Compound	Symmetry	Case	Theory	Remark	Result
Ru(0001)-p(2×2)-O (θ = 1/4, hcp sites)	-	Cl atom (bonded to 3 Ru of the surface) of reacted SiMe2Cl2 (split into C2H6ClSi (on O and Ru) and Cl (on Ru)), adsorbate coverage of 0.99 per nm²	r2SCAN on r2SCAN+rVV10 geometries	other products may be lower	Bader charge of Cl (ground state) -0.47 e; Bader charge of Cl (with the core hole, counting its charge) -0.02 e; adsorbate's gain of Bader electrons with the core hole (which overstates the charge transfer) 0.57
NiSi	Pnma, No. 62	diffusion of interstitial Cl, Cl on the Si site with that atom kicked out in the ground state, at the highest saddle point for 3D diffusion, where Cl has 3 Ni and 2 Si neighbors and host Si is off-lattice	DFT-r2SCAN	-	Bader charge of Cl -0.69 e; Bader volume of Cl 14.7 Å³
bare, unpassivated (001) surface of the C54 polymorph of TiSi2	-	Cl atom (bonded to Ta) of intact adsorbed TaCl5, adsorbate coverage of 0.64 per nm²	r2SCAN on r2SCAN+rVV10 geometries	the thin slab distorts; the surface is metastable, as it has a lower form; at best metastable, as a reacted form is lower	Bader charge of Cl (ground state) -0.62 e
surface of dried amorphous SiO2, with exposed Si atoms under strain and 1.4 free OH per square nanometre	-	Cl atom (in Cl3Hf; bonded to Hf; one of 3 alike) of reacted HfCl4 (split into Cl3Hf (on O) and Cl (on Si)), adsorbate coverage of 0.69 per nm²	r2SCAN on r2SCAN+rVV10 geometries	one small patch, and a learned potential made the glass; the surface is metastable, as it has a lower form; other products may be lower	Bader charge of Cl (ground state) -0.59 e; Bader charge of Cl (with the core hole, counting its charge) 0.12 e; adsorbate's gain of Bader electrons with the core hole (which overstates the charge transfer) 0.13; range of the initial-state Cl 2p3/2 shifts over the like atoms (highest less lowest) 0.06 eV
amorphous HfO2 with a surface OH density of 6.7 nm⁻²	-	Cl atom (bonded to Mo; accepting an H bond from O) of intact adsorbed MoO2Cl2, adsorbate coverage of 0.84 per nm²	r2SCAN on r2SCAN+rVV10 geometries	one small patch, and a learned potential made the glass	Bader charge of Cl (ground state) -0.62 e; Bader charge of Cl (with the core hole, counting its charge) 0.05 e; adsorbate's gain of Bader electrons with the core hole (which overstates the charge transfer) 0.18
bare α-Al2O3(0001)	-	Cl atom (bonded to Al of the surface) of the adsorbed product of the step HfCl4 → HfCl3* + Cl*, coverage 0.73 per nm²	r2SCAN on r2SCAN+rVV10 geometries	the product may have lower forms	Bader charge of Cl (ground state) -0.83 e; Bader charge of Cl (with the core hole, counting its charge) 0.04 e; adsorbate's gain of Bader electrons with the core hole (which overstates the charge transfer) 0.14
amorphous InGaZnO4 with a surface OH density of 6.9 nm⁻²	-	Cl atom (bonded to Si; accepting an H bond from O; one of 3 alike) of intact adsorbed SiCl4, adsorbate coverage of 0.86 per nm²	r2SCAN on r2SCAN+rVV10 geometries	one small patch, and a learned potential made the glass; the surface is metastable, as it has a lower form; at best metastable, as a reacted form is lower	Bader charge of Cl (ground state) -0.75 e; Bader charge of Cl (with the core hole, counting its charge) 0.01 e; adsorbate's gain of Bader electrons with the core hole (which overstates the charge transfer) 0.16; range of the initial-state Cl 2p3/2 shifts over the like atoms (highest less lowest) 0.20 eV
Ir(111)-(2×2) with 0.25 ML of O in fcc sites	-	Cl atom (in Cl2Si; bonded to Si, and to Ir of the surface) of reacted SiHCl3 (split into Cl2Si (on Ir and O), H (on O) and Cl (on Ir)), adsorbate coverage of 0.98 per nm²	r2SCAN on r2SCAN+rVV10 geometries	other products may be lower	Bader charge of Cl (ground state) -0.61 e; Bader charge of Cl (with the core hole, counting its charge) -0.05 e; adsorbate's gain of Bader electrons with the core hole (which overstates the charge transfer) 0.68
Si(100)-(2×1) with two F atoms per dimer, one at each end	-	Cl atom (bonded to Mo; one of 2 alike) of intact adsorbed MoO2Cl2, adsorbate coverage of 0.85 per nm²	r2SCAN on r2SCAN+rVV10 geometries	a bond of the surface opens; less sure, as electrons probably drifted into a level that the hole pulls down	Bader charge of Cl (with the core hole, counting its charge) 0.12 e; adsorbate's gain of Bader electrons with the core hole (which overstates the charge transfer) 0.38